| Crystal | System | Theory | Remark | Result |
|---|---|---|---|---|
| bare W(110) | reaction [C2H3O2]* + Mo(cht)(CO)3 → [C2H3O2]Mo(cht)(CO)2* + CO (Mo(cht)(CO)3 = tricarbonyl(cycloheptatriene)molybdenum) at a full inhibitor layer of acetic acid (bound by AcOH → C2H3O2* + ½ H2; 7.4 per nm²), 1.48 nm² cell | rev-vdW-DF2//r2SCAN+rVV10 | not checked against measurements; an unconfirmed saddle | apparent barrier (transition state vs. separated reactants) 1.38 eV; E<sub>TS</sub> − E<sub>IS</sub>, with the adsorbed state as initial state (IS) 1.95 eV |
| free-standing (001) slab of polar orthorhombic (Pca21) Hf<sub>0.5</sub>Zr<sub>0.5</sub>O<sub>2</sub> with 6 cation layers | polar axis c, Hf and Zr in alternate planes, 1×2 cell, with 2 × (OH⁻ added on the positive face and H⁺ added on the negative face), doped with 2 Y for Hf and 1 O vacancy per 53 Å² cell, dopants in the outermost cation layer at the polarization's positive face | PBEsol on r2SCAN+rVV10 geometries | not checked against measurements; includes a lasting rearrangement of the host | E<sub>sol</sub> (from bixbyite Y<sub>2</sub>O<sub>3</sub>, releasing m-HfO<sub>2</sub>) -0.261 eV per Y |
| an O vacancy with added SH near the interface of amorphous Al2O3 on amorphous InGaZnO4 | 0.6 Å into the amorphous Al2O3 from interface 1 | TASK | one site in one model; shallow levels aren't counted; the passivant doesn't stay bonded at the defect; includes a wider rearrangement of the stack | energetically favored charge state with the Fermi level at the top of the valence band of amorphous InGaZnO<sub>4</sub> 4 e; defect charge state with the Fermi level at the conduction band edge of amorphous InGaZnO<sub>4</sub> 1 e |
| Al/Sc-terminated Al<sub>3</sub>Sc(111) with one Al atom 2.5 Å below the surface replaced by W | - | RPBE on rescaled rev-vdW-DF2 geometries | the same calculation in rev-vdW-DF2 missed its lab check on pure metals | substitution energy of W for Al relative to bulk W and bulk Al 1.35 eV; energy change on moving the impurity to this site from an equivalent site 4.9 Å below the surface -0.07 eV |
| the reaction MoO(OH)I2* → MoOI2* + OH* on Mo(321) | - | r2SCAN+rVV10//rev-vdW-DF2 | the same calculation in rev-vdW-DF2 missed its lab check; a bond is so stretched that an adsorbate may be little more than its pieces; the barrier may be far too high, as the path may not begin at the reactant's lowest pose | transition-state energy relative to the adsorbed reactant 0.47 eV |
| glassy Ga<sub>2</sub>O<sub>3</sub> | Ga atom (neighbours O at 1.84, 1.85, 1.89 and 1.91 Å; nearest metal Ga at 3.01 Å; 4.41 Å from the defect) at an O vacancy holding one H (charge 0; as H on metal; the missing O was bonded to 3 Ga; nearest metals Ga at 1.8 Å, Ga at 1.8 Å, Ga at 2.5 Å, Ga at 3.1 Å and Ga at 3.4 Å) | HSE06 on r2SCAN geometries | a learned potential made the glass; this form is never the stable one in HSE06 | s-projected atomic spin population (PAW sphere) 0.005 electrons; p contribution to the atom's net spin in its projector augmented-wave (PAW) sphere 0.005 electrons; atomic d spin population ρ<sub>d</sub> within the PAW radius 0.001 electrons |
| surface-bound MoF<sub>4</sub> on silicon-terminated tetragonal MoSi<sub>2</sub>(112) | - | rev-vdW-DF2 | some starts fell apart, so it may be short-lived | nearest-neighbour distance from adsorbate Mo to surface Mo 2.68 Å; shortest interfacial Mo–Si bond, adsorbate Mo to surface Si 2.82 Å; shortest interfacial F–Si bond, adsorbate F to surface Si 1.74 Å; longest Mo–F bond in the adsorbed species 2.17 Å |
| monoclinic HfO<sub>2</sub>(001) after amination, with bridge-bonded NH<sub>2</sub> at 3.8 nm⁻² and bridge-bonded OH at 3.8 nm⁻² | surface Hf atom (bonded to 6 O and N; 1.6 Å below the surface's top heavy atom; one of 4 alike) | HSE06 ΔSCF on r2SCAN+rVV10 geometries | its lab check passed, but had no case like this; the surface is metastable, as it has a lower form; less sure for a transition metal in a compound | Hf 4f7/2 binding energy shift relative to the substrate peak 0.01 eV |
| glassy InGaZnO<sub>4</sub> | O atom (neighbours Ga at 1.85 Å (which has 4 O), Zn at 1.97 Å (5 O), In at 2.12 Å (5 O)), pristine structure from quench run 3 | HSE06 ΔSCF on r2SCAN geometries | not checked against measurements; a learned potential made the glass | ΔE<sub>B</sub>(O 1s) with respect to the pristine-film O average -0.04 eV |
| alpha-cristobalite SiO<sub>2</sub> (101) surface carrying 4.9 × 10¹⁴ single silanols/cm² | band of the Si-O stretch of OH bonded to Hf and Si (mixed with the motion of the slab's own bonds; one mode per cell) at the reacting site after the step O-H* + HfBr4 → O-HfBr3* + HBr, 1.6 nm² per periodic cell | r2SCAN+rVV10 | the product may have lower forms | mean bond distance of the stretching bonds 1.677 Å; bond-parallel Cartesian force constant k<sub>∥</sub> between the two bonded atoms 18.4 eV/Å² |
| gas-phase dissociative electron attachment e⁻ + YCp → Y + Cp⁻ | - | PBE0-D3(BJ)//ωB97X-D3(BJ) | not checked against measurements; a ground state's spin is unsure; an atom's spin-orbit lowering may be too small | thermochemical reaction threshold ΔE(0 K) 2.23 eV |
| B1 lanthanum monotelluride | - | PBEsol + Boltzmann transport with electron-phonon scattering | the same calculation in r2SCAN missed its lab check; without dispersion, so weakly bound layers or chains may lie too far apart | intrinsic (phonon-limited) resistivity ρ at 295 K 22.8 micro-ohm cm; phonon-limited electron mean free path at 295 K, calculated as ρλ divided by the phonon-limited resistivity 5.99 nm |
| CaF<sub>2</sub>⁻(g) → CaF(g) + F⁻(g) | - | ωB97M-V//ωB97X-D3(BJ) | not checked against measurements | energy change on dissociation at 0 K 3.31 eV |
| the gas-phase oxidative addition RhCl(CO)2 + SiH4 → RhH(SiH3)Cl(CO)2 | - | ωB97X-D3(BJ) | - | relative entropy ΔS of the singlet TS in step 2 of 2 at 298 K and 1 bar (separated reactants as zero) -147.2 J/(mol K); ΔE<sub>ZPE</sub> (separated reactants → transition state of singlet step 2 of 2) 6.7 kJ mol⁻¹ |
| amorphous In-Ga-Zn oxide (In:Ga:Zn = 2:1:1) | In atom (neighbours O at 2.05, 2.10, 2.10, 2.14 and 2.26 Å; nearest metal In at 3.07 Å; 2.22 Å from the defect) at an O vacancy (charge +2; the missing O was bonded to 3 In and 1 Zn; nearest metals In at 2.2 Å, In at 2.2 Å, In at 2.4 Å, Zn at 2.9 Å and In at 3.6 Å) | HSE06 on r2SCAN geometries | such values missed their lab check, which had only other elements; a learned potential made the glass; includes a lasting rearrangement of the glass | nuclear quadrupole interaction constant C_Q(¹¹⁵In) 488 MHz; quadrupolar asymmetry parameter η<sub>Q</sub> 0.40 |
| 2×1-reconstructed clean Si(001) surface at +1.5% biaxial in-plane strain | reaction P (second layer) + Si (top layer) → P (top layer) + Si (second layer) (direct exchange between the top two layers; the two bonded atoms swap places directly, with no adatom or vacancy to help), in-plane supercell area 2.44 nm² | r2SCAN+rVV10 | a bare dimer is flat rather than buckled in some state; on this stretched face a flat dimer may be lower | ZPE contribution to the reaction energy ΔE 0.02 eV |
| Al(CH<sub>3</sub>CH(CH<sub>2</sub>)CH<sub>3</sub>)2Cl surface species on the Al-terminated (110) facet of γ-phase TiAl | - | optB88-vdW//rev-vdW-DF2 | the same calculation in rev-vdW-DF2 missed its lab check on binding energies; some starts fell apart, so it may be short-lived | Gibbs free energy change on adsorption (harmonic) at 200 °C and 10 Pa -0.10 eV; Gibbs free energy change on adsorption (harmonic) at 300 °C and 10 Pa 0.20 eV; Gibbs free energy change on adsorption (harmonic) at 400 °C and 10 Pa 0.50 eV |
| periclase (magnesium monoxide) | Cu<sub>Mg</sub>, q = -1, defect density 1×10²⁰ cm⁻³, RTA at 300 K, without phonon-carrier scattering | HSE06 (partly with r2SCAN force constants) + T-matrix and Boltzmann transport | the same calculation in r2SCAN missed its lab check on dopants that give free carriers; the defect's scattering is probably a little low | 50% accumulation frequency of the lattice thermal conductivity 6.5 THz; phonon MFP Λ at κ<sub>cum</sub>/κ<sub>L</sub> = 50% 31 nm |
| the gas-phase dissociation ZrCl2(OH) → ZrCl(OH) + Cl | - | CCSD(T)//ωB97X-D3(BJ) | not checked against measurements; a ground state's spin is unsure | bond dissociation energy (BDE) at 0 K 5.38 eV |
| reaction Rh(hfac)(CO)2(g) + 15/2 H2O2(g) → Rh(s) + 2 CF2O(g) + 5 CO2(g) + 7 H2O(g) + 2 HF(g) | hfac: hexafluoroacetylacetonate | CCSD(T) with measured sublimation enthalpies | - | reaction enthalpy ΔH at T = 298 K -26.20 eV |
| amorphous GaZnO_x (Ga/Zn = 1/2) | O atom (bonded to 2 Ga and 1 Zn; 3.75 Å from the defect) at an O vacancy (charge 0; the missing O was bonded to 1 Ga and 2 Zn; nearest metals Ga at 1.5 Å, Zn at 1.6 Å, Zn at 2.0 Å, Ga at 3.1 Å and Zn at 3.6 Å) | HSE06 on r2SCAN geometries | such values missed their lab check; a learned potential made the glass | oxygen-17 quadrupolar coupling C_Q 5.60 MHz |
| H-passivated Si(100)-2×1 with each dimer atom bonded to one H | dicarbonyl(cyclopentadienyl)(ethyl)ruthenium adsorbed, surface cell area 1.18 nm², p = 10 Pa | transition-state theory on rev-vdW-DF2//r2SCAN+rVV10 | not checked against measurements | base-10 logarithm of the equilibrium fractional coverage of the intact adsorbate at 250 °C, without reactions -9.7 |
| amorphous phase of In-Ga-Zn-O with 1:2:1 cation stoichiometry | Ga atom (bonded to 5 O; 2.75 Å from the defect) at an O vacancy (charge +2; the missing O was bonded to 1 Ga and 3 Zn; nearest metals Zn at 2.2 Å, Zn at 2.4 Å, Ga at 2.7 Å, Zn at 2.9 Å and In at 3.5 Å) | HSE06 on r2SCAN geometries | such values missed their lab check; a learned potential made the glass; the sign means little, as η is near 1 | ⁷¹Ga quadrupole coupling constant (C_Q) 16.8 MHz |
| the gas-phase dissociative electron attachment e⁻ + MnO3Cl → MnO3⁻ + Cl | - | r2SCAN-D4//ωB97X-D3(BJ) | not checked against measurements; the double hybrid and the other functionals disagree | thermochemical reaction threshold ΔE(0 K) -0.32 eV |
| RuH2(PF3)4 adsorbed on Ru(0001) precovered with 5.7 CO per nm² | 1.59 nm² cell | rev-vdW-DF2 | it may split as it lands | nearest-neighbour distance from adsorbate Ru to surface Ru 2.83 Å; shortest interfacial P–Ru bond, adsorbate P to surface Ru 2.28 Å; shortest interfacial F–Ru bond, adsorbate F to surface Ru 2.21 Å; shortest interfacial H–Ru bond, adsorbate H to surface Ru 1.80 Å; longest Ru–P bond in the adsorbed species 2.54 Å; longest F–P bond in the adsorbed species 1.74 Å |
| amorphous InGaO_x (In/Ga = 1/2) | In atom (bonded to 5 O; 2.63 Å from the defect) at interstitial H (charge -1; as a hydroxyl; nearest metals In at 2.6 Å, In at 2.7 Å, Ga at 2.9 Å, Ga at 3.0 Å and Ga at 3.2 Å) | LAK on r2SCAN geometries | such values missed their lab check, which had only other elements; a learned potential made the glass; metals trap two of the electrons, and in HSE06 such forms are almost never as stable as charge +1; includes a lasting rearrangement of the glass; the sign means little, as η is near 1 | nuclear quadrupole interaction constant C_Q(¹¹⁵In) 307 MHz |
| amorphous phase of In-Ga-Zn-O with 5:1:6 cation stoichiometry | Ga atom (neighbours O at 1.85, 1.86 and 1.91 Å; H at 1.58 Å; nearest metal In at 2.99 Å; 1.58 Å from the defect) at an O vacancy holding two H (charge +1; as one H on metal and a hydroxyl; the missing O was bonded to 2 In and 1 Ga; nearest metals Ga at 1.9 Å, In at 2.4 Å, In at 2.5 Å, Zn at 3.2 Å and Zn at 3.7 Å) | LAK on r2SCAN geometries | a learned potential made the glass; this form is never the stable one in HSE06 | s-projected atomic spin population (PAW sphere) 0.013 electrons; p contribution to the atom's net spin in its projector augmented-wave (PAW) sphere 0.016 electrons; atomic d spin population ρ<sub>d</sub> within the PAW radius 0.002 electrons |
| P21/c HfO<sub>2</sub> with 12.5% Al on the cation sublattice, 3.12% compensating vacancies on the O sublattice and sequential dopant filling of adjacent (010) cation planes (indexed in the polar cell) | supercell of Hf<sub>28</sub>Al<sub>4</sub>O<sub>62</sub>, σ<sub>ij</sub> = 0 for all components | r2SCAN+rVV10 | not checked against measurements | relative energy with respect to the ferroelectric Pca2_1 phase -41.9 meV per formula unit |
| Si<sub>3</sub>N<sub>4</sub> (amorphous, surface NH<sub>2</sub>: 4.3 nm⁻², surface NH: 4.3 nm⁻²) | etch step (*N)2SiF2 + H2O(g) → (*N)SiF2(OH) + *NH (H2O breaking the Si-N back bond; once the site has reacted with 1 HF; the site also has a dative bond to *NH), at the Si that starts bonded to F at 1.64, F at 1.68, N at 1.86, N at 1.96 and N at 1.97 Å, whose 1.96 Å bond breaks, 1.16 nm² cell | r2SCAN+rVV10 | one patch of a glass that a learned potential made; one site of one small amorphous model; the saddle covers only a later part of the step; the surface is metastable, as it has a lower form | zero-point contribution to the activation barrier measured from the adsorbed reactant -0.02 eV; ΔZPE (separated reactants → TS) 0.06 eV |
| gas-phase formation of SiCl2(CH3)2 and Al(CH3)Cl2 from SiCl(CH3)3 and AlCl3 via ligand exchange | - | transition-state theory with Eckart tunneling on CCSD(T)//ωB97X-D3(BJ) | not checked against measurements | log10 of the high-pressure-limit rate constant (cm³ molecule⁻¹ s⁻¹) at 100 °C -35.5; log10 of the high-pressure-limit rate constant (cm³ molecule⁻¹ s⁻¹) at 200 °C -31.2; log10 of the high-pressure-limit rate constant (cm³ molecule⁻¹ s⁻¹) at 300 °C -28.4; log10 of the high-pressure-limit rate constant (cm³ molecule⁻¹ s⁻¹) at 400 °C -26.4 |
| amorphous Ta2O5 with 4.7 OH per nm² | reaction BuSH → SBu* + H* (by S-H scission; BuSH = butanethiol), 1.27 nm² cell | r2SCAN+rVV10 | one patch of a glass that a learned potential made; the slab has a lower form | H–O bond length of the newly formed bond in the product 0.98 Å; S–Ta bond length of the newly formed bond in the product 2.49 Å |
| gas-phase dissociative ionization e⁻ + GeCl3(Me-amd) → GeCl2(Me-amd)⁺ + Cl + 2 e⁻ | Me-amd: N,N'-dimethylacetamidinato | ωB97M-V//ωB97X-D3(BJ) | not checked against measurements | thermochemical reaction threshold ΔE(0 K) 9.58 eV |